First-principles data

| formula | case | functional | remark | initial-state O 1s binding energy relative to the average for oxygen in the defect-free film [eV] | defect-induced initial-state shift in the O 1s binding energy of the same atom [eV] |
|---|---|---|---|---|---|
| In2O3 in the amorphous state | O atom (bonded to 4 In; 2.62 Å from the defect) at an O vacancy holding one H (charge +1; as H on metal; the missing O was bonded to 4 In; nearest metals In at 2.3 Å, In at 2.4 Å, In at 2.5 Å, In at 2.5 Å and In at 3.0 Å) | r2SCAN | not checked against measurements; a learned potential made the glass; without the cell's charged background, about 0.2 eV higher per unit of positive charge; with the core hole its sign may differ | -0.19 | -0.19 |
| amorphous indium gallium zinc oxide with an atomic ratio of In:Ga:Zn = 3:2:1 | O atom (bonded to 2 In and 2 Ga; 2.52 Å from the defect) at an O vacancy (charge +2; the missing O was bonded to 2 In and 1 Ga; nearest metals Ga at 2.1 Å, In at 2.4 Å, In at 2.4 Å, In at 3.5 Å and Ga at 3.7 Å) | r2SCAN | not checked against measurements; a learned potential made the glass; without the cell's charged background, about 0.2 eV higher per unit of positive charge; with the core hole its sign may differ | 0.53 | 0.71 |
| amorphous indium gallium zinc oxide with an atomic ratio of In:Ga:Zn = 3:1:1 | O atom (bonded to 2 In and 1 Ga; 2.94 Å from the defect) at an O vacancy holding one H (charge -1; as H on metal; the missing O was bonded to 3 In and 1 Ga; nearest metals Ga at 1.6 Å, In at 1.8 Å, In at 2.3 Å, In at 2.7 Å and In at 3.4 Å) | r2SCAN | not checked against measurements; a learned potential made the glass; metals trap two of the electrons, and in HSE06 such forms are almost never as stable as charge +1; without the cell's charged background, about 0.2 eV higher per unit of positive charge; with the core hole its sign may differ | -0.20 | -0.11 |
| amorphous InGaZnO4 generated with a cooling rate of 270 K/ps | O atom (bonded to 2 Ga and 1 Zn; 2.33 Å from the defect) at an O vacancy with one H 2.7 Å away (charge -1; as H on metal; the missing O was bonded to 1 In, 1 Ga and 1 Zn; the metals nearest to the vacant site are In at 1.3 Å, Ga at 1.6 Å, Zn at 2.7 Å, In at 3.1 Å and Ga at 3.4 Å) | r2SCAN | not checked against measurements; a learned potential made the glass; metals trap two of the electrons, and in HSE06 such forms are almost never as stable as charge +1; without the cell's charged background, about 0.2 eV higher per unit of positive charge; with the core hole its sign may differ | 0.07 | -0.31 |
| amorphous In-Ga mixed oxide with a molar In-to-Ga ratio of 1:5 | O atom (bonded to 2 In and 2 Ga; 3.36 Å from the defect) at interstitial H (charge -1; as H on metal; nearest metals Ga at 1.5 Å, In at 2.3 Å, Ga at 2.3 Å, Ga at 3.5 Å and Ga at 3.5 Å) | r2SCAN | not checked against measurements; a learned potential made the glass; usually not the lowest form at this charge; includes a lasting rearrangement of the glass; without the cell's charged background, about 0.2 eV higher per unit of positive charge; with the core hole its sign may differ | 0.37 | -0.26 |
| amorphous In-Ga mixed oxide with a molar In-to-Ga ratio of 2:1 | O atom (bonded to 1 In and 3 Ga; 3.69 Å from the defect) at an O vacancy (charge +2; the missing O was bonded to 1 In and 2 Ga; nearest metals Ga at 2.1 Å, In at 2.2 Å, Ga at 2.6 Å, Ga at 2.8 Å and In at 3.6 Å) | r2SCAN | not checked against measurements; a learned potential made the glass; includes a lasting rearrangement of the glass; without the cell's charged background, about 0.2 eV higher per unit of positive charge; with the core hole its sign may differ | -0.38 | -0.38 |
| amorphous In-Zn mixed oxide with a molar In-to-Zn ratio of 1:2 | O atom (bonded to 1 In and 3 Zn; 2.77 Å from the defect) at an O vacancy holding two H (charge 0; as two H on metals; the missing O was bonded to 2 In and 2 Zn; nearest metals In at 2.1 Å, Zn at 2.2 Å, Zn at 2.4 Å, In at 2.8 Å and Zn at 3.0 Å) | r2SCAN | not checked against measurements; a learned potential made the glass; includes a lasting rearrangement of the glass; with the core hole its sign may differ | -0.02 | 0.32 |
| amorphous Ga-Zn oxide (Ga:Zn = 2:1) | O atom (bonded to 3 Ga; 3.51 Å from the defect) at an O vacancy holding one H (charge -1; as H on metal; the missing O was bonded to 2 Ga and 2 Zn; nearest metals Ga at 1.8 Å, Zn at 2.1 Å, Zn at 2.1 Å, Ga at 2.4 Å and Ga at 3.3 Å) | r2SCAN | not checked against measurements; a learned potential made the glass; metals trap two of the electrons; includes a lasting rearrangement of the glass; without the cell's charged background, about 0.2 eV higher per unit of positive charge; with the core hole its sign may differ | 0.33 | -0.08 |